Simulation summary

Formula	Space group	Case	Method	Remark	Principal ²⁵Mg hyperfine value (smallest in size) [MHz]	Principal ²⁵Mg hyperfine value (middle in size) [MHz]	Principal ²⁵Mg hyperfine value (largest in size) [MHz]
β-Ga2O3	C2/m	C on O's site next to Mg on Ga's site, charge 0, spin 1/2, on the O site with 3 Ga at a mean 1.91 Å and the Ga site with 6 O at a mean 2.00 Å, about C1 symmetry, nucleus: Mg with 5 O at 1.98 to 2.10 Å, part of the defect, 2.74 Å from the atom with the most spin	HSE	the isotropic part lacks core polarization	-2.81	-2.82	-4.89